DFT results

LAK ΔSCF on r2SCAN geometries run on TaN(001)/amorphous Al2O3/TaN(001), Al atom (bonded to 4 O at 1.73 to 1.81 Å; 3.4 Å into the amorphous Al2O3 from the electrode's outer plane) in a stack (remark: atoms' shifts narrowly missed their lab check; one small model of the interface; the stack has a lower, rebuilt form; the shift's zero is unsure by a few tenths of an eV; the frozen core made Al's shifts 12% off in test molecules) finished: ΔBE(Al 2p) vs. the mean in amorphous Al2O3 at 3–5.5 Å from the metal = -0.07 eV
HSE06 ΔSCF on HSE06+D3(BJ) geometries run on amorphous Al2O3 on monolayer MoS2, Al atom (bonded to 4 O at 1.81 to 1.85 Å and 1 F at 2.04 Å; bonded to the added F; 3.0 Å into the amorphous Al2O3 from the interface) at an O dangling bond (backed by two Al) with F in place of the O (charge 0; 2.0 Å into the amorphous Al2O3 from the interface) in a stack (remark: atoms' shifts narrowly missed their lab check; one small model of the interface; the frozen core made Al's shifts 12% off in test molecules) finished: Al 2p chemical shift from the average binding energy in the bulk-like region of the amorphous Al2O3 in the absence of the defect = 0.31 eV
r2SCAN ΔSCF on HSE06 geometries run on Al2O3 on cation-terminated In0.5Ga0.5As(001), Al atom (bonded to 3 O at 1.70 to 1.80 Å and 1 In at 2.79 Å; 1.9 Å from the defect's centre; 2.6 Å into the amorphous Al2O3 from the interface) at an O vacancy (charge 0; 0.8 Å into the amorphous Al2O3 from the interface) in a stack (remark: atoms' shifts narrowly missed their lab check; one small model of the interface; the alloy is an ordered stand-in; atoms move off their sites; the frozen core made Al's shifts 12% off in test molecules) finished: Al 2p chemical shift from the average binding energy in the bulk-like region of the amorphous Al2O3 in the absence of the defect = -0.83 eV
LAK ΔSCF on r2SCAN geometries run on Ti3AlC(001)/amorphous HfO2/Ti3AlC(001), Al atom (bonded to 1 N at 2.07 Å and 5 Ti at 2.65 to 3.00 Å; bonded to the added N; in the electrode's outer plane) at interstitial N (0.3 Å outside the electrode's outer plane) in a stack (remark: atoms' shifts narrowly missed their lab check; one small model of the interface; the stack's own moments are left out; the frozen core made Al's shifts 12% off in test molecules) finished: Al 2p core-electron binding energy (CEBE) minus its mean inside the electrode without the defect = 0.03 eV
HSE06 ΔSCF on r2SCAN geometries run on rhombohedral AlLaO3 in #167, vacant Al site neighboring a H interstitial, charge -2, atom: Al with 6 O at 1.81 to 1.93 Å, 3.8 Å from the defect (remark: such values missed their lab check, which had only other elements) finished: Al 2p XPS chemical shift relative to the defect-free host = -0.52 eV
LAK ΔSCF on r2SCAN geometries run on metal-insulator-metal structure with Mo(110) electrodes and an amorphous Al2O3 dielectric, Al atom (bonded to 3 O at 1.82 to 1.86 Å and 3 Mo at 2.78 to 3.00 Å; 2.3 Å into the amorphous Al2O3 from the electrode's outer plane) in a stack (remark: atoms' shifts narrowly missed their lab check; one small model of the interface; the stack has a lower, rebuilt form; the shift's zero is unsure by a few tenths of an eV; the frozen core made Al's shifts 12% off in test molecules) finished: ΔBE(Al 2p) vs. the mean in amorphous Al2O3 at 3–5.5 Å from the metal = -1.27 eV
r2SCAN ΔSCF run on zinc-blende AlAs in F-43m, Sn on Al's site, charge +1, atom: Al with 4 As at 2.45 to 2.47 Å, 4.1 Å from the defect (remark: such values missed their lab check, which had only other elements; one k-point can split like atoms by about 0.3 eV) finished: Al 2p XPS chemical shift relative to the defect-free host = 0.32 eV, initial-state term of ΔEB(Al 2p) (defective minus perfect crystal) = 0.33 eV, final-state contribution to the Al 2p core-level shift relative to the perfect crystal = -0.01 eV
HSE06 ΔSCF on r2SCAN geometries run on MgO, Al substitutional on Mg neighboring a B substitutional on Mg, charge +2, atom: Al with 6 O at 1.92 to 2.05 Å, part of the defect (remark: such values missed their lab check, which had only other elements) finished: Al 2p core-level shift with respect to Al_Mg in the +1 charge state = 0.06 eV